{"formula": "tetragonal ZnV2O4", "case": "at 6 GPa", "xc": "DFT (PBEsol)", "net spin moment [μB per atom]": 0.0}
{"formula": "AcAgTeO6", "sg": "P312", "xc": "DFT (r2SCAN)", "volumetric mass density [g/cc]": 6.857, "mean nearest-neighbour (NN) spacing [Å]": 2.022, "lattice parameter a [Å]": 5.435, "cell parameter along the c axis [Å]": 5.288, "average nearest-neighbor distance at the 6-coordinate Ag site [Å]": 2.176}